Calculated properties

- monoclinic LaCN₂Br (space group P2₁/m, no. 11): DFT (r2SCAN) average distance between Br and its 16 nearest neighbours 3.362 angstrom